At the r2SCAN meta-GGA level, GaBP2 (P-4m2) shows a total magnetic moment per atom of 0.0 μB per atom. At the an independent-particle absorption spectrum (r²SCAN, shifted to HSE06's gap) level, trigonal TlI₃ (P3̄c1, trigonal) (gap: HSE06, wavelength: 589, thickness: 500) shows a calculated offset of the absorption edge above Eg of 0.09 eV, an index of refraction n for 589 nm light of 3.47 and a birefringence at a wavelength of 589 nm of 0.132. According to r²SCAN's bands fitted to HSE06's (with spin-orbit coupling), hexagonal As₂S₃ (P6₃, hexagonal) (temperature: 600, bands: hse06, doping: 21) has a signed HSE06+SOC energy gap of the underlying bands (negative = overlap) of 1.91 eV. According to r2SCAN meta-GGA, hexagonal Nd(OH)₃ (P6₃/m, hexagonal) (remark: 4f moments left out) has a total magnetic moment per atom of 0.0 μB per atom. According to r²SCAN+rVV10, monoclinic TiTe₃ (P2₁/m, monoclinic) has a formation energy from the elements of -0.6 eV atom⁻¹. At the r2SCAN meta-GGA level, Fe5Al3 (Im-3m) shows a volume per atom of 12 Å^3/atom. According to r²SCAN+rVV10, Rb5SnP3 (P21/c) has a bulk modulus of 20 GPa. At the r2SCAN meta-GGA level, tetragonal Mg₃Bi₂ (P4₂/nmc, tetragonal) shows a highest principal lattice thermal conductivity (LTC) at 300 K from an r2SCAN phonon BTE calculation of 3.11 W/m·K.